the gas-phase reaction WCl5(SH) → WCl5 + SH was studied in PBE0-D3(BJ), where its W-S distance to the leaving ligand in the reactant equals 2.365 Å, its total Wiberg-Mayer bond order to the leaving ligand equals 1.08, its relaxed force constant of the bond that breaks equals 208 N/m, its Bader charge on the leaving ligand in the reactant equals -0.26 e and its electronic dissociation energy to unrelaxed fragments equals 240 kJ/mol.